Ti2V2C3 in R3m, -1% biaxial strain in the (0001) plane by WC -> DOS near E_F (about ±0.2 eV) 0.478 states/eV per atom
HfNbZn6 in P4/mmm by WC -> DOS near E_F (about ±0.2 eV) 0.500 states/eV per atom
Sn3As4 in P-43m, pressurized to 2 GPa by MACE-MPA-0+D3(BJ) (machine-learned potential) -> atomic volume 26.6 Å³ per atom
Ni3Co in P63/mmc, +2.4% biaxial strain in the (0001) plane, other dimensions held by HISS -> calculated VBM–CBM gap 0.00 eV